| compound | symmetry | method | remark | E_f [eV per atom] |
|---|---|---|---|---|
| Ga4 N3 P1 | Imm2, #44 | PET-OMat-S+D3(BJ) (machine-learned potential) | - | -0.10 |
| Bi2 O6 Sn1 Zn1 | R3, #146 | DFT-PBE | doubtful: it includes the strain energy of another functional's geometry | -1.40 |
| Co7 Mo3 Nb2 W1 | R3m, #160 | DFT-PBEsol | - | -0.11 |
| O8 Si2 Sn1 Ti1 | I-4m2, #119 | SevenNet-l3i5 (machine-learned potential) | - | -2.41 |
| Cu3 Ga2 O6 Sc1 | C2/m, #12 | DFT-PBE | doubtful: it includes the strain energy of another functional's geometry | -1.60 |
| Br4 Cs1 I2 Na1 Pd1 | I-4m2, #119 | DFT-r2SCAN | - | -1.09 |
| Co1 F8 In2 | P21/c, #14 | PBE+U | - | -2.61 |
| Nb1 O4 P1 | Cmmm, #65 | DFT (LDA) | - | -2.54 |
| Bi2 Gd1 Y1 | R-3m, #166 | DFT-PBE | - | -0.92 |
| B20 CoGe | P213 | SevenNet-l3i5 (machine-learned potential) | - | -0.24 |
| Cr2 Se4 Zn1 | Fd-3m, #227 | PET-OMat-S (machine-learned potential) | - | -0.60 |
| Ag3 Br2 Cl1 | P-3m1, #164 | DFT-r2SCAN | - | -0.58 |
| N5 Ta1 Ti3 Zr1 | I4mm, #107 | DFT-PBE | - | -1.52 |
| Al2 Ge1 V1 | P4/mmm, #123 | DFT-PBEsol | - | -0.03 |
| Br6 Cs2 Ti1 W1 | P-3m1, #164 | DFT-PBE | - | -1.09 |
| Al1 As1 P1 Y1 | R3m, #160 | SCAN | - | -0.85 |